{"formula": "MgFe₄(PO₄)₄", "sg": "P-1", "xc": "r²SCAN+U shifted to the HSE06 gap", "refractive index at long wavelengths": 1.83, "electronic permittivity": 3.36, "refractive index at 589 nm": 1.92, "birefringence at long wavelengths": 0.061, "birefringence at 589 nm": 0.124, "onset of direct absorption at 1 per μm [eV]": 2.61}
{"formula": "RaCaCl₄", "sg": "P2/c", "xc": "r²SCAN+rVV10 shifted to the HSE06 gap", "refractive index at long wavelengths": 1.69, "electronic permittivity": 2.84, "refractive index at 589 nm": 1.71, "birefringence at long wavelengths": 0.016, "birefringence at 589 nm": 0.018, "Abbe number": 47}
{"formula": "C₁₂H₁₈N₄O", "sg": "P-1", "xc": "r²SCAN+rVV10 shifted to the HSE06 gap", "refractive index at long wavelengths": 1.68, "electronic permittivity": 2.83, "refractive index at 589 nm": 1.71, "birefringence at long wavelengths": 0.151, "birefringence at 589 nm": 0.165, "Abbe number": 40}
{"formula": "C₂₀H₁₀O₂", "sg": "C2/c", "xc": "r²SCAN+rVV10 shifted to the HSE06 gap", "refractive index at long wavelengths": 2.06, "electronic permittivity": 4.23, "refractive index at 589 nm": 2.30, "birefringence at long wavelengths": 0.332, "birefringence at 589 nm": 0.286, "onset of direct absorption at 1 per μm [eV]": 2.55}
{"formula": "jadeite (NaAlSi₂O₆)", "xc": "r²SCAN shifted to the HSE06 gap", "refractive index at long wavelengths": 1.62, "electronic permittivity": 2.64, "refractive index at 589 nm": 1.63, "birefringence at long wavelengths": 0.010, "birefringence at 589 nm": 0.011, "Abbe number": 87, "experiment": "refractive index = 1.666 (jadeite, approximate mean value, natural mineral), size of the birefringence = 0.013 (jadeite, at 589 nm)"}
{"formula": "Bi₄O₅Br₂", "sg": "P2₁", "xc": "r²SCAN shifted to the HSE06 gap", "refractive index at long wavelengths": 2.27, "electronic permittivity": 5.15, "refractive index at 589 nm": 2.36, "birefringence at long wavelengths": 0.064, "birefringence at 589 nm": 0.074, "Abbe number": 19}
{"formula": "AgPdTi₂F₁₁", "sg": "C2/m", "xc": "r²SCAN shifted to the HSE06 gap", "refractive index at long wavelengths": 1.72, "electronic permittivity": 2.95, "refractive index at 589 nm": 1.77, "birefringence at long wavelengths": 0.120, "birefringence at 589 nm": 0.168, "Abbe number": 13}
{"formula": "K2YAcSe4", "sg": "P2/m", "xc": "r²SCAN+rVV10 shifted to the HSE06 gap", "refractive index at long wavelengths": 2.22, "electronic permittivity": 4.93, "refractive index at 589 nm": 2.35, "birefringence at long wavelengths": 0.116, "birefringence at 589 nm": 0.156, "Abbe number": 12}